{"compound": "Ni₆PtCo₃Fe₂", "space_group": "Pm", "method": "DFT (PBEsol)", "formation energy [eV/atom]": -0.04}